intermetallic Hf2Mn3Ir [R-3m, #166] / r²SCAN / volume-normalized absorption cross-section of a small spherical particle in water, averaged over λ = 400–700 nm 12.3 μm² per μm³
barium indium oxide Ba4InO [Cmcm, #63] / r²SCAN / volume-normalized absorption cross-section of a small spherical particle in water, averaged over λ = 400–700 nm 26.8 μm² per μm³
Zr6AsS4 [C2/m, #12], wavelength: 633, thickness: 10 / r²SCAN / volume-normalized absorption cross-section of a small spherical particle in water, averaged over λ = 400–700 nm 18.1 μm² per μm³ / volume-normalized absorption cross-section of a small spherical particle in water, averaged over λ = 700–1350 nm 5.5 μm² per μm³ / ⟨ε_2^inter⟩ (λ = 800–2500 nm) 37.0
barium ruthenium silicide Ba4RuSi [P4/nmm, #129], wavelength: 633, thickness: 10 / r²SCAN / volume-normalized absorption cross-section of a small spherical particle in water, averaged over λ = 400–700 nm 35.2 μm² per μm³ / volume-normalized absorption cross-section of a small spherical particle in water, averaged over λ = 700–1350 nm 10.0 μm² per μm³ / ⟨ε_2^inter⟩ (λ = 800–2500 nm) 24.4